DFT results

When monoclinic HfZrTiS6 (Cm, #8) is calculated with LDA, the computed min. direct gap is 0.386 eV. We ran r2SCAN on NaLiTeO<sub>4</sub> (I-4, no. 82) and found that its CBM effective mass is 0.65 m_e. We ran r2SCAN on Rb<sub>2</sub>Na<sub>2</sub>ZrS<sub>3</sub>Se (P1, no. 1) and found that its CBM effective mass is 0.65 m_e. When MgCoSb (F-43m, no. 216) is calculated with LDA, the electronic DOS in a window of about ±0.2 eV centered on the Fermi energy is 0.846 states/eV per atom, the average Fermi velocity is 4.689 10⁵ m/s, the Voigt–Reuss–Hill shear modulus is 50.34 GPa, the aggregate Young's modulus Y (VRH) is 130.6 GPa, the C<sub>11</sub> is 181.8 GPa and the C<sub>12</sub> is 69.70 GPa. When Mg<sub>2</sub>SeTe (P3m1, no. 156) is calculated with PBEsol (remark: without LO-TO splitting), the top zone-centre optical mode is 292 cm^-1. When SbGeSi<sub>6</sub> (R3, no. 146) is calculated with GFN1-xTB (tight binding), the electronic DOS in a window of about ±0.2 eV centered on the Fermi energy is 0.352 states/eV per atom. We ran PBEsol on MgZn<sub>5</sub>O<sub>6</sub> (P3m1, no. 156) and found that its formation energy per atom is -1.67 eV atom⁻¹. When LiNbO3-type LiTaO<sub>3</sub> (biaxially strained by +0.8% in the (10-10) plane) is calculated with r2SCAN (remark: without LO-TO splitting), the top zone-centre optical mode is 911 cm^-1.